Computed values

## loss of one H atom from adsorbed CH2CCH2 to the Ru(0001) surface, leaving CH2CCH* and H*
r2SCAN+rVV10//rev-vdW-DF2 results
remark: not checked against measurements
energy of reaction with all species adsorbed separately: -0.56 eV